Task: estimate the PBEsol result for a film with its surfaces parallel to the (110) planes of Ti$_6$C$_5$ (~9 Å thick, outermost Ti replaced by Zr).
Answer: mean nearest-neighbour distance 2.058 Å, thickness excluding van der Waals radii 8.084 Å and nearest-neighbor distance between a substituted site and the rest of the film 2.079 Å

Task: estimate the r²SCAN result for In$_3$Se (10$\bar{1}$0) in R$\bar{3}$m (4.5 Å thick layer).
Answer: mean nearest-neighbour distance 2.870 Å, vertical distance between the film's topmost and bottommost nuclei 3.865 Å and closest atom–atom distance 2.697 Å

Q: What does PBEsol give for AuCd-type MoPt (110) (5.8 Å thick layer)?
A: The mean nearest-neighbour distance is 2.620 Å, the vertical distance between the film's topmost and bottommost nuclei is 4.465 Å and the closest atom–atom distance is 2.586 Å.

Q: What does r²SCAN give for the (111) surface of L12 Pt3In in Pm-3m (11.5 Å film)?
A: The mean nearest-neighbour distance is 2.796 Å, the vertical distance between the film's topmost and bottommost nuclei is 9.552 Å and the closest atom–atom distance is 2.778 Å.

Task: estimate the HSE06 result for the (11-20) surface of In2Ga2P3As in P3m1 (10.1 Å film).
Answer: mean nearest-neighbour distance 2.429 Å, vertical distance between the film's topmost and bottommost nuclei 9.019 Å and closest atom–atom distance 2.286 Å

Q: What does r²SCAN give for PdNi$_2$Si$_4$ (10$\bar{1}$1) in R$\bar{3}$m (12.6 Å thick layer)?
A: The mean nearest-neighbour distance is 2.301 Å, the vertical distance between the film's topmost and bottommost nuclei is 10.99 Å and the closest atom–atom distance is 2.231 Å.

Q: What does r²SCAN give for the (110) surface of Ti4Ru5Ga in P4/mmm (4.3 Å film)?
A: The mean nearest-neighbour distance is 2.495 Å, the vertical distance between the film's topmost and bottommost nuclei is 2.565 Å and the closest atom–atom distance is 2.454 Å.

Task: estimate the r²SCAN result for Y$_5$InSe$_4$ (001) in I4/m (8.7 Å thick layer).
Answer: mean nearest-neighbour distance 2.854 Å, vertical distance between the film's topmost and bottommost nuclei 6.455 Å and closest atom–atom distance 2.769 Å